First-principles data

rev-vdW-DF2 run on the reaction TaF5* → TaF4* + F* on Si-terminated TaSi2(10-12) precovered with 11.8 Si per nm², 1.53 nm² cell finished: breaking Ta-F bond distance at the TS = 2.68 angstrom, imaginary frequency of the transition state (magnitude, rigid slab) = 29 cm⁻¹, q_Bader(ads) at the TS = -0.69 e, zero-point energy correction to the forward activation energy = 0.00 eV